Simulation summary

Be2CdHgTe4 (I-4, tetragonal)
functional: PBEsol+SOC
remark: without LO-TO splitting
highest-frequency Γ mode without LO–TO splitting: 463 1/cm

Ca2AgCd (Fm-3m, cubic)
functional: HSE
density of states N(E) averaged over approximately EF ± 0.2 eV: 0.771 states/eV per atom
avg. Fermi velocity vF: 6.652 10⁵ m/s
G_VRH: 15.57 GPa
E_Hill: 40.35 GPa
c11: 47.07 GPa
c12: 25.84 GPa